r2SCAN meta-GGA predicts that RbCdCl3 (P63mc) (on the lattice of RbCdBr3) has an avg. NN distance at the Cl site (2 neighbors) of 2.664 Å.